Calculated properties

Within optB86b-vdW, BeNH (P4/nmm) is found to have a net magnetization of 0.0 μB per atom.

Within r2SCAN+rVV10, LiGeBr3 (R-3) is found to have a lowest optical phonon frequency ω_opt(Γ) of 49 cm-1 and a highest Γ-point phonon frequency including LO–TO splitting of 284 cm-1.

Within rev-vdW-DF2, KMgH3 (Pm-3m, cubic) is found to have a crystal density of 1.73 g/cm3 and a signed distance to the hull of all other phases (positive above) of -17 meV/atom.

Within DFT (r2SCAN), RbHClF (R3m) is found to have a net magnetization of 0.0 μB per atom.

Cs2Cd3As3 (P4/nmm, tetragonal) was studied in DFT (r2SCAN), where its V/N equals 31 Å^3/atom.

Within r2SCAN+rVV10, CsHgIBr2 (Pmm2, orthorhombic) is found to have a computed direct band gap of 1.91 eV.

Within r2SCAN+rVV10, BaI2 (Fm-3m, cubic) is found to have a crystal density of 4.63 g/cm3, a signed distance to the hull of all other phases (positive above) of 34 meV/atom and a cohesive energy E_c of 3.77 eV per atom. When BaI2 (Pnma) is measured, the density is 5.15 g/cm³ (printed as specific gravity) and the cohesive energy is 237 kcal/mol, or 3.426 eV per atom.

Within DFT (r2SCAN), ordered Zr0.5Ti0.5Nb3 (R-3m, rhombohedral) is found to have an E_f of 0.1 eV per atom.